First-principles data

tetragonal Ba₂HfReO₆ [P4/mmm, no. 123]; r²SCAN; mean atomic volume 14 Å3/atom
monoclinic MnTcI₂Cl₄ [C2, no. 5]; r2SCAN+U; mean atomic volume 30 Å3/atom
orthorhombic Cs₂NaAlAs₂ [Ibam, no. 72]; r2SCAN+rVV10; mean atomic volume 30 Å3/atom
MoFeP [Pnma]; PBE; mean atomic volume 12 Å3/atom